Calculated properties

With PBE, we obtain for monoclinic Ti₃NbO₈ (C2/m) ((001) in-plane biaxial strain of -2.4%) a V/N of 10.8 Å^3/atom.

With r2SCAN, we obtain for 2H-gallium(III) antimonide ([112̄0] axis strained uniaxially by -2.4%) a V/N of 28.4 Å^3/atom.

Calculations on orthorhombic Ge₆S₅Se (Amm2) (external pressure of 1 GPa) with PET-MAD-S 1.6 (machine-learned potential) yield a V/N of 20.6 Å^3/atom.

With PBEsol, we obtain for orthorhombic Al₂GaP₃ (C222₁) a V/N of 20.4 Å^3/atom.